crystal; system; theory; remark; shortest bond from adsorbate Se to surface Ru [Å]
H2Se adsorbed on Ru(0001), with a quarter layer of O in hcp hollows (2×2); coverage 0.99 per nm², intact; RPBE; at best metastable, as a reacted form is lower in r2SCAN+rVV10; 2.59